PET-OMat-S (machine-learned potential) predicts that SnHgMg2S3Te (Imm2) (remark: doubtful: the cell and its end members may not have kept one structure) has a mixing energy relative to Hg2Mg2S3Te and Sn2Mg2S3Te in the P4mm structure of 6.737 meV per atom.